Simulation summary

We ran HSE06+D3 on BiGaO3 in Pcca and found that its computed bandgap energy is 3.1 eV. We ran r2SCAN+D4 on Sb4Se3 in R-3m (remark: without spin-orbit coupling) and found that its computed bandgap energy is 0.0 eV.